First-principles data

r2SCAN+rVV10 predicts that the V(110)/wz-GaN(0001)/V(110) heterostructure under short-circuit conditions (8 cation planes thick, bcc V strained to fit the film, single domain, at the interface that the polarization points away from) (remark: not checked against measurements; an interface reacted) has a density of atomic contacts across the interface between film-side N and electrode-side V of 39.9 per nm², a shortest distance from a film nitrogen atom to an electrode vanadium atom of 1.88 angstrom, an avg. contact length, film N to electrode V of 2.02 angstrom, a density of atomic contacts across the interface between film-side Ga and electrode-side V of 32.8 per nm², a shortest distance from a film gallium atom to an electrode vanadium atom of 2.49 angstrom and an avg. contact length, film Ga to electrode V of 2.80 angstrom.